DFT results

a (111)-oriented SrCu$_2$O$_3$ surface [Cmmm] (O-terminated, with Cu beneath, from the bulk band edges) was studied in DFT-HSE06, where its E$_{vac}$ − E$_{VBM}$ equals 5.43 eV.
C on O's site in baddeleyite-type NbON [P21/c] was studied in r2SCAN with HSE06 band edges (remark: further charges may be stable), where its charge-state transition level (2+/+) referenced to the VBM equals 1.93 eV, its charge-state transition level (2+/+) under the CBM equals 0.84 eV, its charge-state transition level (+/2-) referenced to the VBM equals 1.97 eV and its charge-state transition level (+/2-) under the CBM equals 0.79 eV.